Computed values

When a defect pair of C at the N position and O at the N position in AlN (aluminium nitride) (charge -1, spin 1/2, about Cs symmetry, nucleus: Al with 4 N at 1.86 to 1.91 Å, 3.11 Å from the atom with the most spin, mean of 2 alike) is calculated with PBEsol on HSE06 geometries (remark: this charge is never the stable one; the isotropic part lacks core polarization), the ²⁷Al isotropic hyperfine coupling constant is 31.2 MHz and the ²⁷Al anisotropic hyperfine constant b (A∥ = a + 2b) is 1.28 MHz. We ran r²SCAN-D4//ωB97X-D3(BJ) on the gas-phase oxygen transfer Cu(hfac) + N2O → CuO(hfac) + N2 (hfac: hexafluoroacetylacetonate) (remark: the same calculation in ωB97M-V missed its lab check on transition metals' reaction enthalpies) and found that its ΔH_rxn at 298 K is -58.5 kJ/mol. We ran ωB97X-D3(BJ) on the transition state of the gas-phase abstraction reaction between SiH₂I₂ and SiCl₃ to give SiH₂I and SiCl₃I (doublet reaction channel) and found that its imag. freq. (abs. value) is 122 1/cm, its total Hirshfeld charge of the reactant 1 fragment is 0.02 e and its net spin population (α − β) on the first reactant moiety is 0.58. We ran hybrid DFT (HSE06) on H interstitial near the amorphous La₂O₃/amorphous HfO₂ interface (depth of 3.8 Å in amorphous HfO₂ from interface 1, 1 O neighbor(s) in charge state +1, 2 Hf and 2 La neighbor(s) in charge state -1) (remark: one site in one model; one charge is only metastable; its depth differs with its charge; this method missed its lab check) and found that its thermodynamic charge-state transition energy (+1/0) measured from the valence band top of amorphous La₂O₃ is 4.96 eV, its energy from the +1/0 transition level up to the amorphous La₂O₃ CBM is -0.24 eV, its thermodynamic charge-state transition energy (+1/0) measured from the valence band top of amorphous HfO₂ is 5.64 eV and its energy from the +1/0 transition level up to the amorphous HfO₂ CBM is -0.08 eV. We ran HSE06//r²SCAN+rVV10 on a single Pt adatom on 4H-SiC(0001), with one H on each top Si atom (remark: the same calculation in r2SCAN+rVV10 missed its lab check on barriers; it has partly or wholly broken a bond of the surface) and found that its E_a for hopping along the fast-diffusion direction is 0.272 eV. When the recoil ejection of AlCl from the surface of initially clean Al(111) with 14.5 Cl atoms added per nm² (kick along the outward normal to the group fragment of 1 Al and 1 Cl as a whole with ligands that it shared with its neighbours, which has 8 Al-Al and 1 Cl-Al bonds to the surface and whose Al lies 5.68 Å below the highest atom, 0.83 nm² cell at 0 K, one trajectory after a recoil of 11.31 eV, the departing fragment being the kicked atoms with any ligands that hung on them, less any that have broken away) is calculated with r²SCAN molecular dynamics, the E_⊥ of the departing fragment at 8.97 fs is 10.71 eV, the E_⊥ of the departing fragment at 18.46 fs is 9.14 eV, the E_⊥ of the departing fragment at 28.52 fs is 6.57 eV, the E_⊥ of the departing fragment at 41.18 fs is 3.58 eV, the E_⊥ of the departing fragment at 59.81 fs is 1.76 eV and the E_⊥ of the departing fragment at 83.73 fs is 1.10 eV. We ran r²SCAN+rVV10 on a C atom (bonded to H and 2 C, and to Ir of the surface; C-C 1.44 to 1.48 Å, C-surface Ir 2.16 Å) of intact adsorbed Ir(acac)3 on bare Ir(111) slab (adsorbed at a surface density of 0.63 × 10¹⁴ per cm²) and found that its length of the C–H bond is 1.09 Å and its height above the topmost non-hydrogen atom of the adsorbate-free surface is 2.2 Å. When gas-phase silyl group transfer between Co(CH₂CHCH₂)(CO)₃ and SiHCl₃ producing Co(SiCl₃)(CO)₃ and CH₃CHCH₂ is calculated with PW6B95-D3(BJ)//ωB97X-D3(BJ) (remark: not checked against measurements; part of the path wasn't followed, so the barrier may be higher), the activation enthalpy ΔH‡ at 298 K for the singlet pathway from isolated reactants is 75.8 kJ/mol. We ran PBEsol ΔSCF on r²SCAN+rVV10 geometries on a C atom (in C5H7O2; bonded to O and 2 C; one of 2 alike) of reacted acetylacetone (enol) (split into C5H7O2 (on Mg) and H (on O)) on bare MgO (100) substrate (adsorbed at a surface density of 0.71 × 10¹⁴ per cm²) (remark: not checked against measurements; other products may be lower; less sure, as electrons probably drifted into a level that the hole pulls down) and found that its C 1s core-level shift (CLS) vs. C bonded to O and 2 C in gas-phase Hacac (C–O 1.25 Å, C–C 1.43–1.50 Å) is -1.73 eV. We ran r²SCAN+rVV10 on polar orthorhombic (Pca21) ZrO2 with N on 3.12% of the anion sites and compensating vacancies on 1.56% of the O sites ((001) film at -2% biaxial strain, Zr32O61N2 cell, uniform polarization reversal through the tetragonal structure) and found that its anion switching displacement relative to the cations (mean) is 0.562 Å and its anion effective charge Z_eff averaged over its displacement is -2.06 e. When an O atom (bonded to 2 Ga and 1 Zn; 3.49 Å from the defect) at interstitial H (charge -1; as H on metal; nearest metals Ga at 1.6 Å, Ga at 2.5 Å, Zn at 2.6 Å, Ga at 2.9 Å and Ga at 3.1 Å) in amorphous GaZnO_x (Ga/Zn = 2/1) is calculated with HSE06 on r²SCAN geometries (remark: such values missed their lab check; a learned potential made the glass; usually not the lowest form at this charge), the ¹⁷O quadrupole coupling constant (C_Q) is 5.51 MHz. We ran r²SCAN-D4//ωB97X-D3(BJ) on the gas-phase conversion of SiClI₂CH₃ to SiClI₃ via protonolysis by HI with release of CH₄ and found that its ΔH_rxn at 298 K is -56.5 kJ/mol.